{"formula": "beta-Ga2O3", "case": "S-on-O substitution, charge 0, on the O site with 3 Ga at 1.84 to 1.94 Å, atom: Ga with 3 O at 1.82 to 1.85 Å and 1 S at 2.18 Å, 2.2 Å from the defect", "xc": "PBEsol ΔSCF on r²SCAN geometries", "remark": "such values missed their lab check, which had only other elements", "Ga 2p core-level shift relative to the same site in the perfect crystal [eV]": 0.05, "Ga 2p XPS chemical shift vs. the mean of all gallium sites in the defect-free crystal [eV]": 0.11}
{"formula": "amorphous InGaZnO4 with a low mass density of 5.53 g cm⁻³", "case": "Ga atom (neighbours O at 1.76, 1.82 and 1.94 Å; H at 1.72 Å; nearest metal Zn at 3.03 Å; 1.72 Å from the defect) at an O vacancy holding one H (charge +1; as H on metal; the missing O was bonded to 1 In and 2 Ga; nearest metals Ga at 1.8 Å, Ga at 1.8 Å, In at 2.2 Å, Zn at 3.4 Å and In at 3.4 Å)", "xc": "LAK ΔSCF on r²SCAN geometries", "remark": "not checked against measurements; a learned potential made the glass; without the cell's charged background, about 0.2 eV higher per unit of positive charge", "ΔBE(Ga 2p) relative to the Ga mean in the defect-free film [eV]": 0.72}